First-principles data

Within TASK, H_i at the a-SiO₂/a-InGaZnO₄ interface (model no. 2) (host a-InGaZnO₄, depth from interface 2: 5.1 Å, bonded neighbors: 1 O at q = +1, 1 Ga at q = -1) (remark: one site in one model; shallow levels aren't counted) is found to have a stable charge across the gap of amorphous InGaZnO4 of 1 e.
W replacing Ga, plus added H, near the interface of an amorphous Al₂O₃ layer on amorphous InGaZnO₄ (d_int = 2.4 Å (in a-InGaZnO₄, from interface #1)) was studied in HSE06 (remark: one site in one model; shallow levels aren't counted), where its stable charge across the gap of amorphous InGaZnO4 equals 4 e.